Calculations on a-Ti0.50Si0.50/Si (wide contact sample 7, dopant: Se_Si, plane 3, site 1, NN: 4 Si) with r2SCAN meta-GGA (remark: the film changed) yield an excess volume introduced by the dopant of -2.98 Å³, a post-dopant-removal residual energy of -0.22 eV and a residual volume change after dopant removal (absolute value) of 19 Å³. Calculations on boron migrating by the Si²⁺–Si³⁺–O pathway in model E of the Si(110)–SiO2 boundary (charge state +1, entry 42, 2.34 Å Si–Si bond, 141° Si–O–Si angle) with r2SCAN (VASP, relaxed, arrangements: 3, mesh: 3) yield a total-energy change for the migration step of -0.260 eV. Calculations on oxygen on a monolayer of W on Mo(110) with r2SCAN (VASP, free layers: 2, k points: 12, layers: 4) yield a ΔE_ads(O, θ = 1/4 ML) of -4.26 eV and a ΔΦ at 1/4 ML of -0.15 eV. With HSE06 (our DFT code, on a learned potential's structure, coarse mesh), we obtain for the C-doped Mo Σ13(510) GB (interstitial site 1) a grain boundary segregation energy per defect of -2.67 eV and a boundary energy γ of 0.46 J/m2. Calculations on Ga migration along the Si⁰–Si²⁺–O path at the Si(001)/SiO2 interface (model B, entry 34, Si–Si bond length 2.34 Å, Si–O–Si bond angle 145°) with HSE06 hybrid DFT yield a defect formation energy relative to the atom in c-Si of 2.43 eV, a total-energy change for the migration step of -0.02 eV and a migration energy barrier of 0.72 eV. Calculations on a Σ9(221) Cu grain boundary with S and C in interstitial positions 1 and 3 respectively, the Cu atom at the expanded site removed and the one at the compressed site replaced by S with r2SCAN (our DFT code, on a learned potential's structure) yield an area-specific resistance (ASR) of 1.890 fΩ m². With HSE06 (VASP, on a learned potential's structure, spin orbit: False), we obtain for Ge hopping along Si⁴⁺-S(for O)-Si⁴⁺ in amorphous SiO2, model A (across 9: Si-O-Si 128°) at -3.9% strain with charge +1 a total-energy change for the migration step of 0.390 eV. Calculations on Sb_Si at the a-Ti0.50Si0.50/Si contact (plane 5, site 4, 4 Si neighbours, sample 14) with r2SCAN meta-GGA yield an excess volume introduced by the dopant of 7.57 Å³, a post-dopant-removal residual energy of 0.00015 eV and a residual volume change after dopant removal (absolute value) of 0.22 Å³. Calculations on the O/Zr(1 ML)/Hf/Zr(0001) system subjected to +2% strain with r2SCAN (VASP, cutoff ev: 650, free layers: 2, k points: 12, layers: 4, spin orbit: False) yield a ΔE_ads(O, θ = 1/4 ML) of -6.33 eV and an O–surface stretching frequency at 1/4 ML of 431 1/cm. Calculations on the oxidative addition of the H3Si–SH bond to AlH with ωB97M-V (PySCF, def2-TZVPD) yield an E_bind of the complex of 33.92 kJ/mol. With r2SCAN (VASP, on a learned potential's structure, cutoff ev: 450, mesh ang: 32), we obtain for a Σ3(112) Cu bicrystal with O inserted at grain-boundary interstitial site 3 (2× supercell) a grain boundary segregation energy per defect of -0.86 eV. Calculations on the Σ17(410) CSL boundary of Cu with LDA (VASP, on a learned potential's structure, mesh ang: 45) yield a boundary energy γ of 1.082 J/m2. Calculations on Li migration along O-Si⁴⁺-O at the Si(001)/SiO2 interface under -1.5% strain (model B, around site 28, Si-O-Si angles 153° and 134°) with HSE06 (VASP, on a learned potential's structure, mesh: 2, repeats: 2x1x1) yield a defect formation energy relative to the atom in c-Si of -0.75 eV. With BEEF-vdW (VASP), we obtain for chemisorbed O on 1 ML Pd/Ru(0001) after dosing 10 L of O2 at 450 K a differential E_ads(O) at final coverage of -0.62 eV and an average adsorption energy E_ads per oxygen adatom of -0.61 eV. With r2SCAN meta-GGA, we obtain for a Σ11(332) grain boundary in Rh, second form, with C in hole 1 and H in hole 2 and S for its roomy atom and C for its tight atom a grain boundary segregation energy per defect of -0.33 eV, a boundary energy γ of 0.8 J/m2, a grain boundary expansion of 0.866 angstrom and an area-specific resistance (ASR) of 0.637 fΩ m². Calculations on O2/Co(0001) with 3/8 ML coadsorbed oxygen (distant from the pair) with BEEF-vdW (VASP) yield a dissociation barrier of O2 of 0.00 eV, an O2 dissociative adsorption energy E_ads of -2.33 eV and a φ of the starting surface before O2 is added of 6.36 eV. With HSE06 hybrid DFT, we obtain for the Si jump around site 12 (Si-O-Si bond angles of 133° and 130°) along O-Si⁴⁺-O in Si(111)/SiO2 interface model A a defect formation energy relative to the atom in c-Si of 4.84 eV, a total-energy change for the migration step of -1.16 eV and a migration energy barrier of 0.0200 eV. Calculations on Al substituting for Ge in an amorphous Ti0.62(Si,Ge)0.38 contact film on Si0.5Ge0.5 (sample 4, site 6, 7 Ti and 2 Si neighbors) with HSE06 (VASP, unrelaxed, k points: 2) yield an impurity segregation energy from the bulk of -0.23 eV and an electron injection barrier shift of 0.000 eV. With r2SCAN (VASP), we obtain for the O/Ni(111) system after a total O2 exposure of 220 L at T = 200 K a differential E_ads(O) at final coverage of -1.40 eV and an average adsorption energy E_ads per oxygen adatom of -2.08 eV. Calculations on oxygen on a monolayer of Al on Mo(110) with the mean of r2SCAN and BEEF-vdW yield a ΔE_ads(O, θ = 1/4 ML) of -4.44 eV, an adsorption energy E_ads of the O added between 1/4 and 1/2 ML of -4.38 eV, a differential Ead of O (θ from 1/2 to 1 ML) of -4.94 eV, a ΔΦ at 1/4 ML of 0.06 eV, an O–surface stretching frequency at 1/4 ML of 449 1/cm and an energy of surface–subsurface layer interchange in the presence of chemisorbed O of 0.79 eV/atom. Calculations on Cu Σ3(112) with S_i at GB site 1 and S_Cu at the tight GB site with r2SCAN (VASP, on a learned potential's structure, cutoff ev: 450, mesh ang: 32) yield a grain boundary segregation energy per defect of -0.37 eV. With the mean of r2SCAN and BEEF-vdW, we obtain for oxygen on a monolayer of Pt on Ir(111) a ΔE_ads(O, θ = 1/4 ML) of -0.64 eV, an adsorption energy E_ads of the O added between 1/4 and 1/2 ML of -0.08 eV, a differential Ead of O (θ from 1/2 to 1 ML) of 1.02 eV, a ΔΦ at 1/4 ML of 0.40 eV, an O–surface stretching frequency at 1/4 ML of 452 1/cm and an energy of surface–subsurface layer interchange in the presence of chemisorbed O of -0.071 eV/atom. With HSE06 (VASP, free layers: 2, layers: 4), we obtain for oxygen on a monolayer of Pd on Rh on Ru(0001) a ΔE_ads(O, θ = 1/4 ML) of -0.48 eV and a ΔΦ at 1/4 ML of 1.04 eV. With the mean of r2SCAN and BEEF-vdW, we obtain for oxygen on a monolayer of Co on Cu on Ni(111) at +2% strain a ΔE_ads(O, θ = 1/4 ML) of -2.91 eV and an energy of surface–subsurface layer interchange in the presence of chemisorbed O of 0.38 eV/atom.